Task: estimate the GGA-PBEsol result for Al2InGa2As5 (Cm) (+2.4% biaxial strain in the (010) plane, other dimensions held).
Answer: E_strained − E_unstrained 13.24 meV atom⁻¹ and mean in-plane stress σ_∥ (positive = tensile) 3.536 GPa

Task: estimate the GFN1-xTB (tight binding) result for GeSi2 (Imma) (uniaxial strain ∥ [010]: -1%).
Answer: E_strained − E_unstrained 0.821 meV atom⁻¹ and σ (uniaxial, tension positive) -1.165 GPa

Task: estimate the PET-MAD-S 1.6 (machine-learned potential) result for MgIn2Se4 (I-42m) (biaxially strained by +1.6% in the (110) plane, cell otherwise fixed).
Answer: E_strained − E_unstrained 3.409 meV atom⁻¹ and mean in-plane stress σ_∥ (positive = tensile) 1.149 GPa

Task: estimate the r2SCAN+D3(BJ) result for gamma-InSe (uniaxial strain ∥ [1-100]: -3%).
Answer: E_strained − E_unstrained 5.073 meV atom⁻¹ and σ (uniaxial, tension positive) -1.816 GPa